Compound	System	Functional	Remark	Ta(attacked)–O(leaving) distance [Å]	Ta···F separation of the attacked centre and the guest molecule's F [Å]	Distance d(F–H) between the molecule's F and the H being transferred [Å]	Distance d(O–H) between the leaving and transferred atoms [Å]
amorphous Ta2O5	reaction Ta-O + HF → Ta-F + H-O of one molecule with one Ta-O bond, at one 1.84 Å bond picked as typical, with the attacked Ta bonded to 6 O, and the leaving O to 2 Ta at an angle of 145° to the bond, in the product	r2SCAN+rVV10	a learned potential made the glass; other bonds change too; the attacked bond doesn't fully break	2.13	1.95	3.08	0.99